A neutral N vacancy (site 1 of 2) in TaWN (P31m) (27-atom cell, from the pure elements) was studied in LAK (remark: doubtful: it includes the strain energy of another functional's geometry), where its formation energy equals 1.24 eV.